Computed values

Crystal & Symmetry & Case & Theory & Remark & Result \\
\hline
orthorhombic ordered Ta$_{0.5}$Nb$_{0.5}$Ni$_3$ & No. 65 & - & optPBE-vdW & - & density of electronic states g(E) within roughly 0.4 eV on either side of the Fermi level 0.481 states/eV per atom \\
monoclinic NiCuSrF$_6$ & No. 5 & - & HSE06 & doubtful & theoretical largest eigenvalue gap in the neighborhood of the Fermi level 4.396 eV \\
tetragonal Pt$_6$Co$_5$Fe & No. 123 & - & HSE06 & doubtful: the cell isn't fully relaxed & formation energy -0.51 eV atom⁻¹ \\
orthorhombic ordered Sn$_{0.75}$Ge$_{0.25}$O$_2$ & No. 21 & - & MS2 & - & theoretical largest eigenvalue gap in the neighborhood of the Fermi level 1.843 eV; theoretical energy gap between occupied and unoccupied states 1.843 eV \\
trigonal Al$_2$MnMo$_3$C$_2$ & No. 156 & - & PBEsol & - & volume 12.5 Å³/atom \\
La2Ir3PdAl4 & P-4m2 & Au substituting for Pd, 1 in 4 & r2SCAN+SOC & doubtful: it includes the strain energy of another functional's geometry & ΔE$_{sub}$ 0.58 eV \\
trigonal Zn$_3$HgS$_3$Se & No. 156 & - & PET-OMat-S (machine-learned potential) & - & incompressibility 59 GPa \\
Ag2CuIn4 & C2/m & (001) surface, 16.2 Å film & r2SCAN & - & density of electronic states g(E) within roughly 0.2 eV on either side of the Fermi level 0.424 states/eV per atom \\